First-principles data

compound & system & functional & result \\
\hline
third transition state in the aqueous cleavage of the Si-Si bond of SiH2-SiH2 in the ring SiH2(SiH2)4 (a cluster model of amorphous silicon) by OH⁻ & 3 further explicit waters, etchant at 1 mol/L, associative path; at this point: H transfer & B3LYP-D4/C-PCM & Si–Si(leaving group) distance 4.022 Å; magnitude of the imaginary frequency ν‡ 1063 cm^-1 \\
first transition state in the aqueous oxidation of the Si-Si bond of SiH(OH)2-SiH3 (a cluster model of silicon) by H2O2 with NH3 & 3 further explicit waters, etchant at 1 mol/L, its parts already together, multistep oxidation; at this point: Si-O forms & B3LYP-D4/C-PCM & Si–Si(leaving group) distance 2.341 Å; magnitude of the imaginary frequency ν‡ 48 cm^-1; interatomic distance r(Si-O) for the developing bond 2.409 Å; attack angle relative to the bond to the leaving group 75 deg \\